DFT results

Ti5CuSb3 [P6_3/mcm, #193], Pb incorporated on the Sb sublattice (Pb_Sb), substituted fraction x = 1/12 by HSE => density of states within about 0.4 eV of the Fermi level 0.499 states/eV per atom
NiSi2 [Fm-3m, #225] by HSE12s => density of states within about 0.4 eV of the Fermi level 0.254 states/eV per atom
TiPt2S2Se4 [P-3m1, #164], neutral Ti-on-Pt antisite defect (Ti_Pt), 36-atom host supercell by LDA (remark: doubtful: the average over energy may be far from the value at the Fermi level itself, and can even change the other way) => density of states within about 0.4 eV of the Fermi level 0.431 states/eV per atom
Sc8Ge3BiTe4 [R-3m, #166], Si incorporated on the Ge sublattice (Si_Ge), substituted fraction x = 1/6 by r2SCAN+SOC => density of states within about 0.4 eV of the Fermi level 0.259 states/eV per atom